Calculated properties

reaction Rh(cod)(Cp)* + O* → Rh(cyclo[CH2CH2CHCHCH2CHCHCH])(Cp)* + OH* on Rh(211) precovered with 7.9 O per nm², 1.78 nm² cell, cod: 1,5-cyclooctadiene / harmonic transition-state theory on rev-vdW-DF2 (remark: this method missed its lab check on clean surfaces' barriers; the surface itself rearranges; the layer rearranges into a higher form than its reference, and a lower one may exist; an adsorbate's ring lies on the surface, and has nearly left its metal; the barrier may be too high, as the path starts above the reactants' lowest state; may be too fast, as any rise to the separated fragments isn't counted) / log10 k_fwd (s⁻¹ per site, unit coverages) at 200 °C 4.1 / log10 k_fwd (s⁻¹ per site, unit coverages) at 300 °C 6.1 / log10 k_fwd (s⁻¹ per site, unit coverages) at 400 °C 7.4
decomposition of surface-bound CH3CH2I to surface-bound CH3CHI and H on Ir(111) with 7.8 coadsorbed CO per nm², lateral cell area: 1.03 nm² / harmonic transition-state theory on rev-vdW-DF2 (remark: this method missed its lab check on clean surfaces' barriers; the layer rearranges into a higher form than its reference, and a lower one may exist; the barrier may be too high, as the path starts above the reactants' lowest state) / decadic logarithm of the forward rate coefficient in s⁻¹ at 200 °C -2.8 / decadic logarithm of the forward rate coefficient in s⁻¹ at 300 °C -0.2 / decadic logarithm of the forward rate coefficient in s⁻¹ at 400 °C 1.7